Calculated properties

compound	space group	method	L* (CIELAB colour)	CIE 1976 a* coordinate	CIELAB b*	metric chroma C*_ab
filled skutterudite LaRu4P12	-	r²SCAN	73	-1	-1	1
Pr3Cu4Sn4	Immm	r²SCAN	75	-1	-1	1